DFT results

When the recoil ejection of O from the surface of initially adsorbate-free Al(110) slab with O added at an areal density of 8.9 nm⁻² (kick along the outward normal to the O atom, which has 2 O-Al bonds to the surface and is outermost, 0.90 nm² cell at 0 K, one trajectory after a recoil of 11.0 eV) is calculated with r2SCAN molecular dynamics, the outward z-displacement of O at time 4.78 fs is 0.54 Å, the outward z-displacement of O at time 10.17 fs is 1.07 Å, the outward z-displacement of O at time 15.67 fs is 1.51 Å, the outward z-displacement of O at time 23.82 fs is 2.03 Å, the outward z-displacement of O at time 33.53 fs is 2.54 Å and the outward z-displacement of O at time 45 fs is 3.04 Å.
We ran r2SCAN molecular dynamics on the recoil ejection of O from the surface of initially adsorbate-free Cu(111) slab with O added at an areal density of 6.1 nm⁻² (kick along the outward normal to the O atom, which has 3 O-Cu bonds to the surface and is outermost, 0.66 nm² cell at 0 K, one trajectory after a recoil of 4.79 eV) and found that its outward z-displacement of O at time 7.44 fs is 0.53 Å, its outward z-displacement of O at time 17.3 fs is 1.06 Å, its outward z-displacement of O at time 31.3 fs is 1.58 Å, its outward z-displacement of O at time 49.21 fs is 2.04 Å and its outward z-displacement of O at time 76.21 fs is 2.54 Å.